First-principles data

compound, symmetry, system, method, remark, result
orthorhombic LaAu, No. 63, -, vdW-DF, -, "near-Fermi-level density of states (DOS, window half-width ≈ 0.2 eV) 0.822 states/eV per atom; average vF 4.166 10⁵ m/s"
epsilon-Ti2N, P42/mnm, "(001) surface, 9.1 Å film", GGA-PBE, -, "near-Fermi-level density of states (DOS, window half-width ≈ 0.2 eV) 0.911 states/eV per atom"
tetragonal TaCo₂Al, No. 123, "(110)-oriented surface, 5.9 Å thick film", GGA-PBE, -, "near-Fermi-level density of states (DOS, window half-width ≈ 0.2 eV) 0.765 states/eV per atom"
rhombohedral BaPb₃, No. 166, "(0001)-oriented surface, 5.7 Å thick film", GGA-PBE, -, "near-Fermi-level density of states (DOS, window half-width ≈ 0.2 eV) 0.448 states/eV per atom"
Pd2GeSi, P21, "(100) surface, 14.8 Å film", RPBE, -, "near-Fermi-level density of states (DOS, window half-width ≈ 0.2 eV) 0.350 states/eV per atom"
trigonal TaMoCN, No. 156, "(112̄0)-oriented surface, 5.9 Å thick film", r2SCAN+SOC, -, "near-Fermi-level density of states (DOS, window half-width ≈ 0.2 eV) 0.379 states/eV per atom"
trigonal ZrTiNbN₃, No. 156, "(112̄0)-oriented surface, 4.6 Å thick film", r²SCAN, -, "near-Fermi-level density of states (DOS, window half-width ≈ 0.2 eV) 0.593 states/eV per atom"
rock salt lanthanum monoselenide, No. 225, "(110)-oriented surface, 10.6 Å thick film", rev-vdW-DF2, -, "near-Fermi-level density of states (DOS, window half-width ≈ 0.2 eV) 0.902 states/eV per atom"
L12 AuPd3, Pm-3m, "(111) surface, 4.5 Å film", GGA-PBEsol, -, "near-Fermi-level density of states (DOS, window half-width ≈ 0.2 eV) 1.647 states/eV per atom"
orthorhombic Cs₂ZrPAs, No. 71, "(100)-oriented surface, 10.4 Å thick film", GGA-PBE, -, "near-Fermi-level density of states (DOS, window half-width ≈ 0.2 eV) 0.871 states/eV per atom"
cubic CoCuAl, No. 216, "(110)-oriented surface, 5.8 Å thick film", GGA-PBE, doubtful, "near-Fermi-level density of states (DOS, window half-width ≈ 0.2 eV) 0.842 states/eV per atom; spin polarisation in the vicinity of the Fermi level -47.22 %; highest spin magnetic moment among all atomic sites 1.376 Bohr magnetons"
orthorhombic ZrTiGe₂Si₂, No. 22, -, rev-vdW-DF2, -, "near-Fermi-level density of states (DOS, window half-width ≈ 0.2 eV) 0.366 states/eV per atom"
orthorhombic FeNiB₂, No. 38, "(010)-oriented surface, 8.7 Å thick film", GGA-PBE, -, "near-Fermi-level density of states (DOS, window half-width ≈ 0.2 eV) 0.520 states/eV per atom; spin polarisation in the vicinity of the Fermi level -17.09 %; highest spin magnetic moment among all atomic sites 2.054 Bohr magnetons"
orthorhombic Fe₂Ni, No. 67, "(110)-oriented surface, 5.8 Å thick film", r²SCAN, -, "near-Fermi-level density of states (DOS, window half-width ≈ 0.2 eV) 0.771 states/eV per atom; spin polarisation in the vicinity of the Fermi level -63.96 %; highest spin magnetic moment among all atomic sites 3.040 Bohr magnetons"
TiGeSi, C2/c, "(001) surface, 10.7 Å film", GGA-PBEsol, -, "near-Fermi-level density of states (DOS, window half-width ≈ 0.2 eV) 0.623 states/eV per atom"
L11 NiCu, R-3m, "(11-20) surface, 4.9 Å film", GGA-PBEsol, doubtful, "near-Fermi-level density of states (DOS, window half-width ≈ 0.2 eV) 1.381 states/eV per atom"
orthorhombic zirconium ruthenium phosphide, -, "(001)-oriented surface, 3.6 Å thick film", GGA-PBE, -, "near-Fermi-level density of states (DOS, window half-width ≈ 0.2 eV) 0.666 states/eV per atom"
NbN, -, "(10-10) film, about 8 Å thick", GGA-PBE, -, "near-Fermi-level density of states (DOS, window half-width ≈ 0.2 eV) 0.471 states/eV per atom"
tetragonal TiAu₂, No. 139, "(100)-oriented surface, 5.1 Å thick film", GGA-PBEsol, -, "near-Fermi-level density of states (DOS, window half-width ≈ 0.2 eV) 0.961 states/eV per atom; spin polarisation in the vicinity of the Fermi level 30.44 %; highest spin magnetic moment among all atomic sites 0.815 Bohr magnetons"
tetragonal CoNiAl₂, No. 123, "(110)-oriented surface, 8.0 Å thick film", GGA-PBEsol, -, "near-Fermi-level density of states (DOS, window half-width ≈ 0.2 eV) 0.627 states/eV per atom"
NaCl-type scandium bismuthide, -, -, revPBE, -, "near-Fermi-level density of states (DOS, window half-width ≈ 0.2 eV) 0.192 states/eV per atom; average vF 6.468 10⁵ m/s"
tetragonal SrCu₂Sb₂, No. 129, "(100)-oriented surface, 9.0 Å thick film", optB88-vdW, -, "near-Fermi-level density of states (DOS, window half-width ≈ 0.2 eV) 0.425 states/eV per atom"
tetragonal SrSc₂HfGe₂, No. 107, "(100)-oriented surface, 6.3 Å thick film", GGA-PBE, -, "near-Fermi-level density of states (DOS, window half-width ≈ 0.2 eV) 1.186 states/eV per atom"
trigonal zirconium ditelluride, No. 164, "free-standing 2D crystal, 4 ML", DFT-LDA, -, "near-Fermi-level density of states (DOS, window half-width ≈ 0.2 eV) 0.340 states/eV per atom"
Ni3In2Bi2, C2/m, -, BLYP, doubtful: it relaxed to a cell whose proportions differ from the given one's by over 8%, "near-Fermi-level density of states (DOS, window half-width ≈ 0.2 eV) 0.605 states/eV per atom"
MnCo2, P-3m1, "(0001) surface, 17.8 Å film", GGA-PBEsol, doubtful, "near-Fermi-level density of states (DOS, window half-width ≈ 0.2 eV) 1.612 states/eV per atom"
C40 TaSi2, P6422, "(0001) surface, 13.1 Å film", GGA-PBE, -, "near-Fermi-level density of states (DOS, window half-width ≈ 0.2 eV) 0.640 states/eV per atom"
monoclinic TaMoSe₄, No. 8, -, GGA-PBE, -, "near-Fermi-level density of states (DOS, window half-width ≈ 0.2 eV) 0.526 states/eV per atom"
CaLi₂, -, "slab cut parallel to the (101̄0) plane, ~11 Å thick", BLYP, -, "near-Fermi-level density of states (DOS, window half-width ≈ 0.2 eV) 0.784 states/eV per atom"
strontium, -, "slab cut parallel to the (101̄0) plane, thickness of about 11 Å, with substitution of the outermost Sr by Mg", WC, -, "near-Fermi-level density of states (DOS, window half-width ≈ 0.2 eV) 1.085 states/eV per atom"
trigonal AuCuSb₂, No. 164, "(101̄0)-oriented surface, 3.7 Å thick film", GGA-PBE, -, "near-Fermi-level density of states (DOS, window half-width ≈ 0.2 eV) 0.249 states/eV per atom"
cubic AgY, No. 221, -, GGA-PBEsol, -, "near-Fermi-level density of states (DOS, window half-width ≈ 0.2 eV) 0.650 states/eV per atom; average vF 5.443 10⁵ m/s"